MgGeZn2O4 (space group Cm) was studied in LDA (remark: doubtful), where its reciprocal of the direction-averaged inverse hole effective mass equals 2.561 m0.

Zn₃Cd₂MgSe₆ (space group P31m, no. 157) (-1.2% [1-100] uniaxial strain) was studied in PBE+U, where its reciprocal of the direction-averaged inverse hole effective mass equals 0.358 m0.

1T-SnSSe was studied in PBE+D3(BJ), where its reciprocal of the direction-averaged inverse hole effective mass equals 0.707 m0.

Y2InN3 (space group C2/m) was studied in PBE, where its reciprocal of the direction-averaged inverse hole effective mass equals 0.859 m0 and its energy relative to the Immm ordering equals -1.846 meV atom⁻¹.

CdSnGe₂N₄ (space group Cm, no. 8) (at the lattice parameters of SnZnGe₂N₄) was studied in PBEsol (remark: doubtful: the gap is so narrow that the bands may be inverted), where its reciprocal of the direction-averaged inverse hole effective mass equals 1.060 m0.

Within r²SCAN, κ-alumina (remark: doubtful) is found to have a reciprocal of the direction-averaged inverse hole effective mass of 4.747 m0.

In2Al3N5 (space group R-3m) was studied in LDA (remark: doubtful), where its reciprocal of the direction-averaged inverse hole effective mass equals 0.753 m0.

Within PBEsol, tetragonal hafnium oxide (+4.5% biaxial strain parallel to (001)) (remark: doubtful) is found to have a reciprocal of the direction-averaged inverse hole effective mass of 1.253 m0 and a ΔE vs. the undeformed cell of 76.29 meV atom⁻¹.

Within PBE, germanium difluoride (space group P2₁2₁2₁, no. 19) (+3% [001] uniaxial strain) is found to have a reciprocal of the direction-averaged inverse hole effective mass of 2.430 m0.

Zr₂LaNaO₆ (space group Fm-3m, no. 225) was studied in PBE (remark: doubtful), where its reciprocal of the direction-averaged inverse hole effective mass equals 1.527 m0.

Within r²SCAN, Al5N4As (space group I-4) (remark: doubtful) is found to have a reciprocal of the direction-averaged inverse hole effective mass of 2.003 m0.

Within PBEsol, Cu₇InO₄ (space group C2/m, no. 12) (remark: doubtful: the gap is so narrow that the bands may be inverted) is found to have a reciprocal of the direction-averaged inverse hole effective mass of 1.387 m0.

Sc2In3GaN6 (space group Cm) was studied in PBE (remark: doubtful), where its reciprocal of the direction-averaged inverse hole effective mass equals 0.495 m0.

Within r²SCAN, BiAg₃S₃ (space group R3c, no. 161) is found to have a reciprocal of the direction-averaged inverse hole effective mass of 0.481 m0.

InGaP2 (space group R3m) was studied in PBE, where its reciprocal of the direction-averaged inverse hole effective mass equals 0.155 m0.

Within PBE, Mg₂STe (space group P4/mmm, no. 123) (at 4 gigapascals) (remark: doubtful) is found to have a reciprocal of the direction-averaged inverse hole effective mass of 0.362 m0.